DFT results

At the DFT-r2SCAN level, SrFe3NiP12 (space group R-3) shows a formation energy of -0.5 eV per atom.
According to DFT-r2SCAN, Ta2MoTcNi2B4 (space group Pmm2) has a formation energy of -0.6 eV per atom.